Simulation summary

At the r2SCAN+rVV10 level, the band of the wag of CH2 bonded to C and O (the lower in wavenumber of 2 such; one mode per cell) at the reacting site after the step O-HfCl3* + glycol → O-HfCl2(OCH2CH2OH)* + HCl (earlier: HfCl4 binds at O-H and loses Cl as HCl) on SiO$_2$(101) (α-cristobalite, 4.9 single silanols/nm²) (cell area 1.6 nm²) (remark: such values missed their lab check in r2SCAN+rVV10; the product may have lower forms) shows a harmonic vibrational wavenumber ν̃ of 1376 cm⁻¹.